When CsRbGe2Cl6 (Pm) (uniaxially strained by +0.8% along [100]) is calculated with PBEsol, the lattice constant a is 5.876 Å, the lattice constant b is 6.995 Å, the lattice constant c is 7.948 Å, the density is 3.057 g/cm³, the mean distance to the nearest neighbour is 2.544 Å and the shortest distance from Ge to its first shell of neighbours is 2.328 Å.
We ran PBEsol on VBGe2 (R3m) and found that its volume is 13.6 Å³ per atom.
When LuAgPF (R3m) is calculated with PBE+D3(BJ), the volume is 16.4 Å³ per atom.
When In4Ga2PSb5 (P3m1) is calculated with optB86b-vdW, the volume is 31.8 Å³ per atom.